Computed values

Compound; Method; Result
Au/Ir(111) surface strained by +2%; our DFT code (PBE); "centre of gravity of the d band -3.66 eV; lowest exchange energy Eex with the second layer 1.49 eV; OH scaling-relation residual 0.14 eV; oxygen reduction reaction (ORR) overpotential 0.802 V"
Ir(111) surface under +2% strain at 150 °C; RPBE; "centre of gravity of the d band -2.03 eV; lowest exchange energy Eex with the second layer 0.00 eV; energy of adsorption of CO on the surface -1.74 eV"
+1.8% strained Pt₃Sn/Pt(111) surface at 160 °C; VASP (RPBE); "centre of gravity of the d band -2.02 eV; lowest exchange energy Eex with the second layer 0.21 eV; νM–CO (atop) 491 1/cm; adsorbate desorption temperature 373 K; coverage of CO 0.27 ML"
Pd₃Ag/Ru(0001) under −1% strain; VASP (RPBE); "centre of gravity of the d band -2.11 eV; lowest exchange energy Eex with the second layer 1.51 eV; OH scaling-relation residual -0.03 eV; oxygen reduction reaction (ORR) overpotential 0.755 V"
Pd₃Cu/Pd(111) under +2% strain; our DFT code (PBE); "centre of gravity of the d band -1.70 eV; lowest exchange energy Eex with the second layer -0.18 eV; OH scaling-relation residual -0.15 eV; oxygen reduction reaction (ORR) overpotential 1.35 V"
Pt/Pd(111) surface strained by +1.5%; VASP (RPBE); "centre of gravity of the d band -1.81 eV; lowest exchange energy Eex with the second layer -0.04 eV; OH scaling-relation residual 0.34 eV; oxygen reduction reaction (ORR) overpotential 0.654 V"
Au₃Pt/Pd(111) under +1% strain; VASP (RPBE); "centre of gravity of the d band -2.90 eV; lowest exchange energy Eex with the second layer -0.08 eV; OH scaling-relation residual -0.15 eV; oxygen reduction reaction (ORR) overpotential 0.613 V"
Pt-terminated Pt/Ni bilayer on Rh(111) at an imposed strain ε = +2%; our DFT code (PBE); "centre of gravity of the d band -2.50 eV; lowest exchange energy Eex with the second layer 0.57 eV; OH scaling-relation residual 0.36 eV; oxygen reduction reaction (ORR) overpotential 0.419 V; hydrogen evolution overpotential 0.04 V"
Pt-terminated Pt/Ir bilayer on Pd(111) at an imposed strain ε = −1.5%; VASP (RPBE); "centre of gravity of the d band -2.35 eV; lowest exchange energy Eex with the second layer 0.22 eV; OH scaling-relation residual 0.07 eV; oxygen reduction reaction (ORR) overpotential 0.613 V; hydrogen evolution overpotential 0.16 V"
Rh/Ni/Ru(0001) at −0.2% strain, 190 °C; our DFT code (PBE); "centre of gravity of the d band -1.70 eV; lowest exchange energy Eex with the second layer -0.14 eV; energy of adsorption of CO on the surface -2.03 eV; C-O stretch freq. (CO, top site) 2029 1/cm"
Pt-terminated Pt/Pd bilayer on Rh(111) at an imposed strain ε = −1%; RPBE; "centre of gravity of the d band -2.23 eV; lowest exchange energy Eex with the second layer -0.01 eV; OH scaling-relation residual 0.22 eV"
Rh(111), 200 °C; our DFT code (PBE); "centre of gravity of the d band -1.98 eV; lowest exchange energy Eex with the second layer 0.00 eV; C-O stretch freq. (CO, top site) 2029 1/cm; adsorbate desorption temperature 536 K; coverage of CO 0.75 ML"
Ir/Rh(111) under +1.5% strain at 180 °C; our DFT code (PBE); "centre of gravity of the d band -2.22 eV; lowest exchange energy Eex with the second layer -0.03 eV; energy of adsorption of CO on the surface -1.92 eV; νM–CO (atop) 521 1/cm; C-O stretch freq. (CO, top site) 2045 1/cm"
Pt/Re/Ru(0001), 200 °C; VASP (RPBE); "centre of gravity of the d band -2.75 eV; lowest exchange energy Eex with the second layer 1.10 eV; C-O stretch freq. (CO, top site) 2069 1/cm; adsorbate desorption temperature 253 K"
+0.3% strained Rh₃Cu/Ir(111) surface at 180 °C; our DFT code (PBE); "centre of gravity of the d band -1.84 eV; lowest exchange energy Eex with the second layer -0.04 eV; C-O stretch freq. (CO, top site) 2022 1/cm; adsorbate desorption temperature 587 K; coverage of CO 0.75 ML"
Pt(111) at −2% strain; RPBE; "centre of gravity of the d band -2.21 eV; lowest exchange energy Eex with the second layer 0.00 eV; OH scaling-relation residual 0.21 eV"
Rh₃Ag/Rh(111) under +1.5% strain; VASP (RPBE); "centre of gravity of the d band -1.56 eV; lowest exchange energy Eex with the second layer 0.78 eV; OH scaling-relation residual 0.03 eV; oxygen reduction reaction (ORR) overpotential 1.26 V"
Pt3Pd/Ir(111) at +0.8% strain, 50 °C; VASP (RPBE); "centre of gravity of the d band -2.31 eV; lowest exchange energy Eex with the second layer 0.46 eV; νM–CO (atop) 481 1/cm; adsorbate desorption temperature 338 K; coverage of CO 0.38 ML"
stack of Ag₃Pd on platinum on osmium (0001) at T = 0 °C; RPBE; "centre of gravity of the d band -3.86 eV; lowest exchange energy Eex with the second layer 0.10 eV; energy of adsorption of CO on the surface -1.10 eV"
+1.5% strained Rh₃Cu/Ru(0001) surface at 250 °C; VASP (RPBE); "centre of gravity of the d band -1.63 eV; lowest exchange energy Eex with the second layer 0.67 eV; energy of adsorption of CO on the surface -1.54 eV; C-O stretch freq. (CO, top site) 2022 1/cm"
Pd₃Rh on Rh-covered Ir(111) with an applied strain of +1.4% at 50 °C; our DFT code (PBE); "centre of gravity of the d band -2.17 eV; lowest exchange energy Eex with the second layer 0.49 eV; energy of adsorption of CO on the surface -1.95 eV; νM–CO (atop) 497 1/cm; C-O stretch freq. (CO, top site) 2019 1/cm"
Pt/Os(0001) under −1% strain at 285 °C; VASP (RPBE); "centre of gravity of the d band -2.56 eV; lowest exchange energy Eex with the second layer 0.79 eV; energy of adsorption of CO on the surface -1.14 eV; νM–CO (atop) 480 1/cm"
Au3Pd/Pd(111), 100 °C; VASP (RPBE); "centre of gravity of the d band -2.94 eV; lowest exchange energy Eex with the second layer 0.22 eV; C-O stretch freq. (CO, top site) 2071 1/cm; adsorbate desorption temperature 280 K"
Rh₃Au on Pd(111); VASP (RPBE); "centre of gravity of the d band -1.36 eV; lowest exchange energy Eex with the second layer -0.40 eV; OH scaling-relation residual 0.03 eV; oxygen reduction reaction (ORR) overpotential 1.45 V"
Pt/Ru(0001) under −2% strain at 150 °C; our DFT code (PBE); "centre of gravity of the d band -2.86 eV; lowest exchange energy Eex with the second layer 0.44 eV; νM–CO (atop) 502 1/cm; adsorbate desorption temperature 373 K; coverage of CO 0.25 ML"
Rh3Cu/Rh(111), 170 °C; RPBE; "centre of gravity of the d band -1.66 eV; lowest exchange energy Eex with the second layer 0.30 eV"
Pd/Ir(111) at −1.5% strain; RPBE; "centre of gravity of the d band -2.31 eV; lowest exchange energy Eex with the second layer 0.76 eV; OH scaling-relation residual 0.06 eV"
+0.8% strained Au₃Pd/Re(0001) surface at 90 °C; RPBE; "centre of gravity of the d band -3.79 eV; lowest exchange energy Eex with the second layer 0.47 eV"
+0.5% strained Rh₃Ru/Ru/Pt(111) surface; our DFT code (PBE); "centre of gravity of the d band -1.97 eV; lowest exchange energy Eex with the second layer 0.19 eV; OH scaling-relation residual -0.17 eV; oxygen reduction reaction (ORR) overpotential 1.72 V"
Rh/Ir/Pd(111) at −1.3% strain; our DFT code (PBE); "centre of gravity of the d band -2.02 eV; lowest exchange energy Eex with the second layer -0.02 eV; OH scaling-relation residual -0.19 eV; oxygen reduction reaction (ORR) overpotential 1.59 V"
+1.5% strained Pt₃In/Rh(111) surface at 170 °C; VASP (RPBE); "centre of gravity of the d band -2.31 eV; lowest exchange energy Eex with the second layer 0.33 eV; energy of adsorption of CO on the surface -0.863 eV; νM–CO (atop) 474 1/cm; C-O stretch freq. (CO, top site) 2061 1/cm"
Pt3Cu/Ir(111) at −0.3% strain, 180 °C; VASP (RPBE); "centre of gravity of the d band -2.30 eV; lowest exchange energy Eex with the second layer 0.22 eV; C-O stretch freq. (CO, top site) 2073 1/cm; coverage of CO 0.25 ML"